First-principles data

CuAl2 (I4/mcm), Ti on Cu's site
functional: PBEsol
remark: not checked against measurements
formation energy relative to that of Ti's most stable site (extreme Cu-rich limit, where a native defect costs no energy): 1.88 eV
formation energy relative to that of Ti's most stable site (extreme Al-rich limit, where a native defect costs no energy): 0.55 eV
formation energy relative to that of Ti's most stable site (chemical potentials midway between their two extremes): 1.21 eV

Al3Nb (I4/mmm), Ti on Al's site, the 2b Al site, D022 structure
functional: r2SCAN
remark: not checked against measurements
formation energy relative to that of Ti's most stable site (extreme Al-rich limit, where a native defect costs no energy): 3.33 eV
formation energy relative to that of Ti's most stable site (extreme Nb-rich limit, where a native defect costs no energy): 0.00 eV
formation energy relative to that of Ti's most stable site (chemical potentials midway between their two extremes): 1.14 eV